DFT results

| formula | space group | system | theory | result |
|---|---|---|---|---|
| MoSb2 | C2/m | (20-1) surface | r²SCAN | work function 4.70 eV |
| ullmannite-type IrSbSe | P213 | (100) surface | the study of adsorption in HSE06+D4 (starting from r²SCAN+rVV10's structures) | adsorption energy of CO by HSE06+D4 -2.48 eV |